First-principles data

rev-vdW-DF2 run on ScSb3Se2Te4 (Pm), sheet, 1 layer (remark: doubtful) finished: conduction band minimum below the vacuum level = 4.74 eV